Computed values

ZnEt2 adsorbed on fluorinated rutile SnO2(110), with 4.7 terminal F and 4.7 bridging F per nm², coverage 0.78 per nm², reacted: its Zn on 2 F and 1 O, rearranged, and in the adsorbate 2 Zn-C bonds opened and 1 Zn-H and 1 C-C bonds formed by RPBE-D3//r²SCAN+rVV10 (remark: not checked against measurements; electrons probably enter the slab's conduction band, so it's sensitive to the cell and method; depends on the slab's thickness; other products may be lower) -> energy of reactive adsorption from the gas phase, negative for exothermic adsorption -2.52 eV
low-density SiO2 glass, one NO molecule, at one cell's bottleneck, in a ring of 8 Si and 8 O atoms, centred 2.39 Å from the nearest atom of the undisturbed glass, closest contact N to O 2.58 Å by PBE0-D3(BJ) on r²SCAN+rVV10 geometries (remark: not checked against measurements; the glass is a bond-switching model; the search can miss sites where the gas takes an electron or reacts) -> bottleneck energy of the easiest permeation path through the glass, relative to the permeant in vacuum 0.40 eV, diffusion activation energy E_D (maximum along the most favourable pathway through the glass, measured from the most stable site) 0.65 eV
O vacancy close to the SiO2/Al0.25Ga0.75N interface for the two polar orientations of Al0.25Ga0.75N, 2.6 Å on the a-SiO2 side of interface 1, Al0.25Ga0.75N(0001) metal face, site bonded to 2 Si atoms by TASK (remark: one site in one model; shallow levels aren't counted) -> thermodynamically stable charge state for E_F at the Al0.25Ga0.75N valence band maximum 2 e, favored charge state under n-type-limit conditions, E_F = E_C of Al0.25Ga0.75N 0.00 e
chlorine atom adsorbed on the Al/Co termination of CoAl(110), Cl areal density 1.5 nm⁻², minimum-energy site by RPBE on rescaled rev-vdW-DF2 geometries (remark: the same calculation in rev-vdW-DF2 missed its lab check on pure metals) -> adsorption energy of Cl referenced to gaseous HCl minus ½ H2, negative if exothermic -1.04 eV